Q: What does DFT-HSE06 give for a Ca dopant on a Zn site (Ca_Zn) in MgZnO2 (space group Pmc2_1, No. 26) (an ordered alloy) (remark: this charge state isn't settled)?
A: The r_min(Ca–O), charge state q = 0 is 2.17 Å and the displacement of Ca from the lattice site in charge state 0 is 0.08 Å.

Q: What does DFT-r2SCAN give for Ca on Ti's site in tetragonal PbTiO3 (space group P4mm)?
A: The r_min(Ca–O), charge state q = 0 is 2.22 Å, the displacement of Ca from the lattice site in charge state 0 is 0.08 Å, the r_min(Ca–O), charge state q = -2 is 2.19 Å and the displacement of Ca from the lattice site in charge state -2 is 0.12 Å.

Task: estimate the DFT-r2SCAN result for Ca on Ti's site in Pb2ZrTiO6 (space group R3m) (remark: this charge state isn't settled).
Answer: r_min(Ca–O), charge state q = +2 2.18 Å, displacement of Ca from the lattice site in charge state +2 0.04 Å, r_min(Ca–O), charge state q = -1 2.21 Å, displacement of Ca from the lattice site in charge state -1 0.03 Å, r_min(Ca–O), charge state q = -2 2.20 Å and displacement of Ca from the lattice site in charge state -2 0.01 Å